Simulation summary

Formula, Space group, System, Functional, Remark, Result
ordered Zr0.8Ti0.2N, "R-3m, No. 166", -, r2SCAN, -, electronic DOS in a window of about ±0.4 eV centered on the Fermi energy 0.345 states/eV per atom
NiAl7, "P-1, No. 2", "neutral missing Al atom (next to 11 Al and 1 Ni), 32-site supercell", PBEsol, -, electronic DOS in a window of about ±0.4 eV centered on the Fermi energy 0.421 states/eV per atom
Ti4AlGeC2, "P-6m2, No. 187", "neutral Al antisite on the Ge site, -1.2% biaxial epitaxial strain on (0001) (ordered-phase indexing), 32-atom simulation cell", LAK, -, electronic DOS in a window of about ±0.4 eV centered on the Fermi energy 0.351 states/eV per atom
TiWCP, "R3m, No. 160", -, r²SCAN+SOC, -, electronic DOS in a window of about ±0.4 eV centered on the Fermi energy 0.467 states/eV per atom
Ni8CO, "P4/mmm, No. 123", "neutral B interstitial, 40-site supercell", PBEsol, doubtful, electronic DOS in a window of about ±0.4 eV centered on the Fermi energy 1.149 states/eV per atom; spin polarization P close to the Fermi level -35.36 %
SiSn, R3m, -, PBE, doubtful, electronic DOS in a window of about ±0.4 eV centered on the Fermi energy 0.125 states/eV per atom
L21 NbRu2Al, -, "neutral missing Nb atom, 32-site supercell", LDA, -, electronic DOS in a window of about ±0.4 eV centered on the Fermi energy 0.435 states/eV per atom
ordered Hf0.6Zr0.4C, "R-3m, No. 166", -, r²SCAN+SOC, -, electronic DOS in a window of about ±0.4 eV centered on the Fermi energy 0.130 states/eV per atom